[r²SCAN ΔSCF on r²SCAN+rVV10 geometries] amorphous HfO2 with 6.7 F per nm², O atom (bonded to C, and to Hf of the surface; accepting an H bond from O) of intact adsorbed hexafluoroacetylacetone (enol), coverage 0.84 per nm² (remark: not checked against measurements; one small patch, and a learned potential made the glass; the surface is metastable, as it has a lower form; a bond of the surface opens): core-level O 1s binding-energy shift (relative to O bonded to C in gaseous Hhfac) = -1.70 eV, initial-state part of the O 1s shift (relative to O bonded to C in gaseous Hhfac) = -0.55 eV, final-state (screening) part of the O 1s shift (relative to O bonded to C in gaseous Hhfac) = -1.15 eV
[PBEsol] a single C adatom on Mo(100) (remark: not checked against measurements; probably depends on the cell's size): adsorption energy from the free atom (negative if bound) = -9.784 eV
[r²SCAN+rVV10] clean MgO(100), surface Mg atom (bonded to 4 O, and to F of the adsorbate; level with the adsorbate-free surface's top heavy atom; one of 3 alike) beside reacted XeF2 (split into Xe (with no bond to the surface) and 2 × F (on Mg)), adsorption density 0.71 nm⁻² (remark: other products may be lower): shortest bond length Mg-O = 2.03 Å, longest bond length Mg-O = 2.10 Å, bond length Mg-F (to the adsorbate) = 2.29 Å
[HSE06 at r²SCAN's lattice] 4H-silicon carbide, nearest-neighbor F_C–O_i pair, 4H host, defect with charge 0 and Cs point-group symmetry: mean distance from O to 2 Si neighbours (for the defect's O, 96-site cell, one k-point) = 1.640 Å, mean distance from F to 2 Si neighbours (for the defect's F, 96-site cell, one k-point) = 1.773 Å